Task: estimate the optB88-vdW//rev-vdW-DF2 result for Hacac(ads) on Co(0001) (Hacac: acetylacetone (enol)) (remark: the same calculation in rev-vdW-DF2 missed its lab check).
Answer: ΔE_ads (negative for stable adsorption) -1.13 eV and ΔE_form with CH4, H2O and H2 gases as the energy reference 4.10 eV

Q: What does r2SCAN+rVV10//rev-vdW-DF2 give for Al(CH3)3 adsorbed on Al-terminated γ-TiAl(110) (remark: the same calculation in rev-vdW-DF2 missed its lab check; some starts fell apart, so it may be short-lived; the slab's lower magnetic state isn't used)?
A: The ΔE_ads (negative for stable adsorption) is -1.20 eV and the E_form (ref. Al(s), CH4(g), H2(g)) is 0.98 eV.

Q: What does RPBE//rev-vdW-DF2 give for H2 adsorbed on Ru(0001) precovered with 6.9 Cl per nm² (1.02 nm² cell) (remark: the same calculation in rev-vdW-DF2 missed its lab check on clean surfaces)?
A: The ΔE_ads (negative for stable adsorption) is 0.02 eV.

Q: What does ωB97M-V//r2SCAN+rVV10 give for ClF3 on the chlorinated rutile TiO2(110) surface carrying 2.6 terminal and 2.6 bridging Cl atoms per nm² (adsorbed without dissociation, 0.87/nm²) (remark: not checked against measurements; depends on the slab's thickness; at best metastable, as a reacted form is lower in r2SCAN+rVV10)?
A: The binding energy to the surface (negative if bound) is -0.97 eV.

Task: estimate the ωB97M-V//r2SCAN+rVV10 result for AlCl3 adsorbed on GaN(0001), with H on three in four of the top Ga atoms (adsorbed without dissociation, 0.95/nm²) (remark: not checked against measurements; partly dissociated, with a bond stretched by over 18%; the slab has an unscreened polarization field; counts from the monomer, though the vapour can be largely dimers; a bond of the surface opens).
Answer: binding energy to the surface (negative if bound) -2.29 eV

Q: What does RPBE-D3//r2SCAN+rVV10 give for CH2F2/Si(111):H, with each top-layer Si bonded to a single H (adsorbed without dissociation, 0.87/nm²) (remark: not checked against measurements)?
A: The binding energy to the surface (negative if bound) is -0.12 eV.

Q: What does r2SCAN+rVV10 give for SiH3 on a (2×2)-O overlayer at fcc hollows on Ir(111), θ_O = 1/4 ML (adsorbed without dissociation, 0.98/nm²) (remark: not checked against measurements; at best metastable, as a reacted form is lower in r2SCAN+rVV10)?
A: The binding energy to the surface (negative if bound) is -2.87 eV.

Q: What does r2SCAN+rVV10//rev-vdW-DF2 give for CpH adsorbed on Ni-terminated δ-Ni2Si(100) (axes b < a < c) (remark: the same calculation in rev-vdW-DF2 missed its lab check)?
A: The ΔE_ads (negative for stable adsorption) is -2.41 eV and the E_f (vs. CH4(g), H2(g)) is 4.35 eV.

Task: estimate the rev-vdW-DF2 result for the CH2CH2CH2CH2CH2CH2 ring adsorbed on Rh(111) (remark: this method missed its lab check).
Answer: ΔE_ads (negative for stable adsorption) -0.73 eV and E_f (vs. CH4(g), H2(g)) 3.08 eV

Task: estimate the RPBE-D3//r2SCAN+rVV10 result for AlI3 adsorbed on α-cristobalite SiO2(101) with 4.9 single silanols per nm² (coverage 0.61 per nm², intact) (remark: the same calculation in r2SCAN+rVV10 missed its lab check; counts from the monomer, though the vapour can be largely dimers).
Answer: binding energy to the surface (negative if bound) -1.37 eV

Q: What does rev-vdW-DF2//r2SCAN+rVV10 give for GaEt3 adsorbed on hydroxylated β-Ga2O3(010), with 5.8 terminal OH and 5.8 bridging OH per nm² (adsorbed without dissociation, 0.73/nm²) (remark: not checked against measurements)?
A: The binding energy to the surface (negative if bound) is -1.05 eV.

Task: estimate the vdW-DF2 result for WF6/CoSi2(111), clean surface, Si-Co-Si trilayer termination (adsorbed without dissociation, 0.91/nm²) (remark: not checked against measurements; at best metastable, as a reacted form is lower in r2SCAN+rVV10).
Answer: binding energy to the surface (negative if bound) -0.37 eV